DFT results

Q: What does HSE06 ΔSCF give for an O atom (bonded to 3 Si at 1.89 to 1.92 Å; 0.3 Å from the defect's centre; 0.9 Å into the 4H-SiC from the interface at the Si face (0001) of 4H-SiC) at a C vacancy (charge +2; 1.3 Å into the 4H-SiC from the interface at the Si face (0001) of 4H-SiC) in a stack of SiO$_2$ on polar 4H-SiC surfaces (remark: atoms' shifts narrowly missed their lab check; one small model of the interface; atoms move off their sites)?
A: The E$_B$(O 1s, with defect) − E$_B$(O 1s, same atom without defect) is 2.40 eV.

Q: What does r²SCAN ΔSCF give for an O atom (of a hydroxyl; neighbours Ga at 1.94 Å (which has 3 O), Zn at 2.10 Å (4 O), Zn at 2.12 Å (4 O); H at 0.971 Å; 0.97 Å from the defect) at interstitial H (charge -1; as a hydroxyl; nearest metals Ga at 2.4 Å, Zn at 2.5 Å, Ga at 2.7 Å, Zn at 2.8 Å and Ga at 2.9 Å) in amorphous ternary oxide containing gallium and zinc in a mole ratio of 2 to 1 (remark: a learned potential made the glass; metals trap two of the electrons; includes a lasting rearrangement of the glass; without the cell's charged background, about 0.2 eV higher per unit of positive charge)?
A: The XPS chemical shift ΔE$_b$ of the O 1s level relative to its mean in the defect-free film is 1.27 eV.

Q: What does LAK ΔSCF on r²SCAN geometries give for an O atom (neighbours Ga at 1.89 Å (which has 4 O), Zn at 1.97 Å (4 O), Zn at 2.06 Å (4 O), Zn at 2.08 Å (3 O); 2.61 Å from the defect) at an O vacancy holding one H (charge -1; as H on metal; the missing O was bonded to 2 Ga and 2 Zn; nearest metals Zn at 1.3 Å, Ga at 1.9 Å, Ga at 2.4 Å, Zn at 2.5 Å and Zn at 2.9 Å) in non-crystalline In–Ga–Zn oxide with [In]:[Ga]:[Zn] = 1:1:4 (remark: not checked against measurements; a learned potential made the glass; metals trap two of the electrons, and in HSE06 such forms are almost never as stable as charge +1; without the cell's charged background, about 0.2 eV higher per unit of positive charge)?
A: The XPS chemical shift ΔE$_b$ of the O 1s level relative to its mean in the defect-free film is 0.67 eV.

Q: What does r²SCAN ΔSCF on r²SCAN+rVV10 geometries give for an O atom (bonded to H and C, and to Zr of the surface; donating an H bond to O) of intact adsorbed EtCOOH on pristine monoclinic ZrO$_2$($\bar{1}$11) (at a coverage of 0.75/nm²) (remark: not checked against measurements; at best metastable, as a reacted form is lower; a bond of the surface opens)?
A: The core-level O 1s binding-energy shift (relative to O bonded to H and C in gaseous EtCOOH) is -2.45 eV, the initial-state part of the O 1s shift (relative to O bonded to H and C in gaseous EtCOOH) is -0.19 eV and the final-state (screening) part of the O 1s shift (relative to O bonded to H and C in gaseous EtCOOH) is -2.26 eV.

Task: estimate the r²SCAN ΔSCF on HSE06 geometries result for an O atom (bonded to 3 Ga at 1.88 to 1.98 Å; 2.3 Å from the defect's centre; 4.1 Å into the amorphous InGaZnO4 from the interface) at N on O's site with added H (charge +5; spin moment 1 μB; 3.7 Å into the amorphous InGaZnO4 from the interface) in a stack of amorphous InGaZnO$_4$ capped with amorphous Al$_2$O$_3$ (remark: atoms' shifts narrowly missed their lab check; one small model of the interface; the mean of any spin-split line; includes a wider rearrangement of the stack; an unsure alignment; atoms move off their sites).
Answer: O 1s core-level shift with respect to the mean binding energy in the interior of a-InGaZnO$_4$ without the defect 1.71 eV

Task: estimate the r²SCAN ΔSCF result for an O atom (neighbours Ga at 1.91 Å (which has 4 O), Ga at 1.97 Å (5 O), In at 2.11 Å (5 O)) in amorphous In-Ga oxide (In:Ga = 1:1) (defect-free, quenched sample 7) (remark: not checked against measurements; a learned potential made the glass).
Answer: XPS chemical shift ΔE$_b$ of the O 1s level relative to its mean in the defect-free film -0.37 eV

Q: What does r²SCAN ΔSCF on r²SCAN+rVV10 geometries give for an O atom (in C4H13HfN2O; bonded to H and Hf; accepting an H bond from O) of the adsorbed product of the step O-Hf(NMe2)3* + H2O → O-Hf(NMe2)2(OH)* + HNMe2 (earlier: Hf(NMe2)4 binds at O-H and loses NMe2 as HNMe2) on amorphous InGaZnO$_4$ bearing 6.9 OH groups per square nanometer (at a coverage of 0.86/nm²) (remark: not checked against measurements; one small patch, and a learned potential made the glass; the surface is metastable, as it has a lower form; the product may have lower forms)?
A: The O 1s XPS peak shift in binding energy, referenced to O with 2 bonded H neighbours in H$_2$O vapour is -3.77 eV, the initial-state part of BE(O 1s) − BE(1s of O bonded to 2 H in H$_2$O gas) is -0.58 eV and the O 1s core-level shift minus its initial-state part, relative to O bonded to 2 H in gas-phase H$_2$O is -3.19 eV.

Q: What does HSE06 ΔSCF give for an O atom (bonded to 2 Si at 1.59 to 1.66 Å with an angle of 152°; 3.5 Å from the defect's centre; 0.7 Å into the Si from the interface) at P on Si's site with added H (charge +2; 2.7 Å into the Si from the interface) in a stack of SiO$_2$/Si(001) (remark: atoms' shifts narrowly missed their lab check; one small model of the interface)?
A: The E$_B$(O 1s, with defect) − E$_B$(O 1s, same atom without defect) is 1.39 eV.